crystal	symmetry	system	theory	remark	result	observed
In3Ga2P5	I-4m2	+2.4% uniaxial strain along [100]	HSE03	-	theoretical smallest direct gap 1.238 eV	-
Ge3Si3N8	P-6, hexagonal	-0.8% (0001) biaxial strain	PBEsol	-	strain normal to the (0001) plane 0.354 %	-
lanthanum iridium germanide (LaIrGe3)	I4mm, tetragonal	2 GPa	PBE	-	change in volume -1.850 %	-
CdHg2Te3	P3m1	-	PBE0	doubtful: the run may have ended in a false, metastable or unconverged electronic or spin state	theoretical band gap 0.33 eV	-
AlBN2	P3m1, trigonal	-	HSE06	-	theoretical band gap 5.52 eV	-
MgZn2SeTe2	Imm2, orthorhombic	-2.4% (001) biaxial strain	PBEsol	-	longest distance from Te to its first shell of neighbours 2.746 Å; strain normal to the (001) plane 2.875 %	-
cubic calcium titanium oxide	-	-	PBEsol	-	theoretical band gap 1.86 eV	CaTiO3 (Pnma): band gap = 3.4 eV (n-type)
CdHgTe2	P-4m2	-	PW91	-	lowest optical phonon at the zone centre (negative if imaginary) 24.37 cm⁻¹	-
3C-silicon carbide	F-43m, cubic	uniaxial [001] strain of +1%	GLLB-SC	-	theoretical band gap 2.42 eV	unstrained SiC (β, sphalerite, F-43m): band gap = 2.3 eV (298 K)
Pb3H5Br	Cmc2_1, orthorhombic	4.5 GPa	r²SCAN	-	lattice constant a 3.948 Å; lattice constant b 7.051 Å; lattice constant c 20.49 Å; density 8.227 g/cm³; mean distance to the nearest neighbour 2.198 Å; mean distance from the H site to its first shell of neighbours 2.545 Å	-
hafnium molybdenum chromium nitride (Hf3Mo2CrN6)	P3m1, trigonal	-	r²SCAN	not the ground state; doubtful: it includes the strain energy of another functional's geometry	energy of formation -0.96 eV/atom	-
Li4AsH	I4_1/a, tetragonal	-	PBE+D3	-	elastic constant C13 20.07 GPa; elastic constant C33 77.96 GPa; elastic constant C44 23.24 GPa; Poisson's ratio (Hill average) 0.323; longitudinal speed of sound in a polycrystal 4.995 km/s; transverse speed of sound in a polycrystal 2.552 km/s	-